Compound	Symmetry	System	Theory	Remark	Result
tantalum oxide (TaO<sub>2</sub>)	P2<sub>1</sub>/c	(010) slab, film thickness 9.6 Å	MACE-MPA-0 (machine-learned potential)	-	surface energy per unit area 1.1 J/m2
magnesium copper oxide (MgCu<sub>2</sub>O<sub>3</sub>)	Pmmn	Sb substituting for Mg, sublattice concentration 1/8	r2SCAN meta-GGA	doubtful: two programs disagree under PBEsol	substitutional energy 3.8 eV
potassium chromium hydride (K<sub>3</sub>CrH<sub>6</sub>)	Fm-3m	-	r2SCAN meta-GGA	-	formation energy -0.3 eV/atom
titanium iridium silicide (Ti<sub>2</sub>IrSi<sub>2</sub>)	C2/m	Ru substituting for Ir, sublattice concentration 1/6	HSE06 hybrid DFT	doubtful: it includes the strain energy of another functional's geometry	substitutional energy 0.4 eV
BaSrCoWO6	F-43m	-	r2SCAN meta-GGA	not the ground state	a-axis length 7.992 Å
S7 Se1 Sn3 Ti1	R3m	As substituting for S (site 3 of 3), sublattice concentration 1/14	HSE06 hybrid DFT	doubtful: it includes the strain energy of another functional's geometry	substitutional energy 1.8 eV
intermetallic YMnCo<sub>4</sub>	F-43m	neutral missing Co atom, periodic cell with 24 atoms	HSE06 hybrid DFT	-	density of states within about 0.4 eV of the Fermi energy 0.391 states/eV per atom; near-E<sub>F</sub> spin polarization -9.40 %; largest single-site spin moment (m<sub>max</sub>) 4.197 μB
molybdenum platinum silicide (MoPt<sub>2</sub>Si<sub>3</sub>)	Pmc2<sub>1</sub>	-	HSE06 hybrid DFT	-	density of states within about 0.4 eV of the Fermi energy 0.159 states/eV per atom
hafnium titanium antimonide (Hf<sub>3</sub>Ti<sub>2</sub>Sb<sub>3</sub>)	P6<sub>3</sub>/mcm	-	HSEsol	-	density of states within about 0.4 eV of the Fermi energy 0.623 states/eV per atom
TiSiO4	I41md	-	DFT (PBEsol)	-	m<sub>e</sub>* 1.87 mₑ
Ga4BNP4	Cm	(010) surface, 3.6 Å film	WC	-	ionization potential (IP) 5.5 eV
SrCoRuGe2	I-4m2	-	HSE06 hybrid DFT	-	density of states within about 0.2 eV of the Fermi energy 0.349 states/eV per atom